Compound  Symmetry  System  Functional  Remark  Surface energy [J m-2]
SrCd  Pm-3m  (110) surface, 11.2 Å film  SevenNet-0 (machine-learned potential)  -  0.25
LiRh  P-6m2  (11-20) surface, 5.3 Å film  MACE-MPA-0 (machine-learned potential)  -  1.52
Ni2GeSi  Pmn2_1, #31  (100) facet, t_film = 6.8 Å  SevenNet-0 (machine-learned potential)  -  1.27
NbP  I4_1md, #109  (110) facet, t_film = 7.0 Å  DFT (LDA)  doubtful: it includes the strain energy of another functional's geometry  2.63
GeTiO4  P-42_1m, #113  (100) facet, t_film = 4.6 Å  DFT (LDA)  doubtful: it includes the strain energy of another functional's geometry  1.13
ZrWN2  P-6m2, #187  (11-20) facet, t_film = 5.5 Å  DFT-r2SCAN  doubtful: it includes the strain energy of another functional's geometry  0.83
AlIr  R-3m, #166  (11-20) facet, t_film = 7.0 Å  PET-MAD-S 1.6 (machine-learned potential)  -  2.32
LaB5C  P4mm, #99  (110) facet, t_film = 8.8 Å  DFT-PBE  -  1.99
InAl2N2As  P3m1, #156  (11-20) facet, t_film = 8.7 Å  DFT-PBE  doubtful: it includes the strain energy of another functional's geometry  0.41
marcasite-type FeSe2  Pnnm, #58  (010) facet, t_film = 17.4 Å  r²SCAN+rVV10  doubtful: it includes the strain energy of another functional's geometry  1.35
TiTaC2  R-3m  (11-20) surface, 4.6 Å film  MACE-MPA-0 (machine-learned potential)  -  3.23
hexagonal VSi2  -  (0001) facet, t_film = 6.3 Å  DFT-r2SCAN  doubtful: it includes the strain energy of another functional's geometry  2.09